When yttrium platinum borocarbide (I4/mmm) is calculated with DFT-LDA, the density of states within about 0.4 eV of the Fermi level is 0.326 states/eV per atom.
When lithium copper gallium sulfide (LiCu2GaS4) (Fmm2) is calculated with DFT (PBEsol), the density of states within about 0.4 eV of the Fermi level is 0.666 states/eV per atom.
We ran MS-B86bl on a neutral native Ta interstitial in hafnium tantalum molybdenum silicide (Hf2TaMoSi2) (Pmc21) (24 atoms per supercell) and found that its density of states within about 0.4 eV of the Fermi level is 0.364 states/eV per atom.
When a neutral Ni-on-Al antisite (next to 3 Ni) in intermetallic NiAgAl3 (R3m) (35 atoms per supercell) is calculated with DFT (r2SCAN), the density of states within about 0.4 eV of the Fermi level is 0.505 states/eV per atom.